| crystal | symmetry | system | theory | remark | result |
|---|---|---|---|---|---|
| LuPdAl | P-62m | r2SCAN structure | DFT-r2SCAN | - | areal ballistic conductance for transport normal to the (0001) plane 0.740 ×10¹⁵ S/m²; areal ballistic conductance for transport normal to the (10-10) plane 0.435 ×10¹⁵ S/m²; areal ballistic conductance for transport normal to the (11-20) plane 0.441 ×10¹⁵ S/m²; areal ballistic conductance for transport normal to the (10-11) plane 0.736 ×10¹⁵ S/m² |
| Nb2GaC MAX phase | - | r2SCAN structure | DFT-HSE06 | - | areal ballistic conductance for transport normal to the (0001) plane 0.342 ×10¹⁵ S/m²; areal ballistic conductance for transport normal to the (10-10) plane 0.629 ×10¹⁵ S/m²; areal ballistic conductance for transport normal to the (11-20) plane 0.627 ×10¹⁵ S/m²; areal ballistic conductance for transport normal to the (10-11) plane 0.624 ×10¹⁵ S/m² |
| D0a MoNi3 | - | with the a axis shorter than b | DFT-PBEsol | not checked against measurements | areal ballistic conductance for transport normal to the (001) plane 0.397 ×10¹⁵ S/m²; areal ballistic conductance for transport normal to the (100) plane 0.485 ×10¹⁵ S/m²; areal ballistic conductance for transport normal to the (010) plane 1.20 ×10¹⁵ S/m²; areal ballistic conductance for transport normal to the (110) plane 0.833 ×10¹⁵ S/m²; areal ballistic conductance for transport normal to the (101) plane 0.471 ×10¹⁵ S/m²; areal ballistic conductance for transport normal to the (011) plane 0.830 ×10¹⁵ S/m² |
| CuBe2 | Fd-3m | - | RPBE | not checked against measurements | areal ballistic conductance for transport normal to the (001) plane 0.570 ×10¹⁵ S/m²; areal ballistic conductance for transport normal to the (110) plane 0.556 ×10¹⁵ S/m²; areal ballistic conductance for transport normal to the (111) plane 0.548 ×10¹⁵ S/m²; average Sharvin conductance per unit area over all plane orientations 0.560 ×10¹⁵ S/m² |